Calculated properties

formula; space group; case; theory; E_vac − EF [eV]
PbSc2C (10-13) surface; P6_3/mmc; -; DFT-r2SCAN; 3.83
Al4Ga7CuTi4 (111) surface; Immm; -; DFT-r2SCAN; 4.45
Pb13In2Ca5 (131) surface; P4/m; -; DFT-r2SCAN; 3.62
Ni4YP4 (102) surface; P4/mmm; NSP calculation; DFT-r2SCAN; 4.33
Ta4CN3; P63/mmc; (10-12) surface; DFT-r2SCAN; 4.66
Ni2ZrAl; Fm-3m; (110) surface, no spin; DFT-r2SCAN; 3.86
Y2NaS3 (0001) surface; P-3m1; -; DFT-PBEsol; 1.32
dizirconium carbide (0001) surface; P-3m1; -; r²SCAN+rVV10; 4.52